Simulation summary

With LDA+U, we obtain for Zn3HgS2Se2 in C2, No. 5 (remark: doubtful: it includes the strain energy of another functional's geometry) an enthalpy of mixing ΔH_mix from the I-42d end members Hg2SSe and Zn2SSe of 8.994 meV/atom.